Computed values

According to r2SCAN+rVV10, a freestanding GaN thin film with (0001) orientation and 6 cation layers derived from the wurtzite structure (P63mc) (2×2 cell, with 1 × (F⁻ added on the positive face and H⁺ added on the negative face) per 35 Å² cell) (remark: not checked against measurements; unsure, as the film's gap is nearly or fully closed in r2SCAN+rVV10; only metastable; rough) has an energy of an S = 1 state with respect to the S = 0 state of -0.5 eV.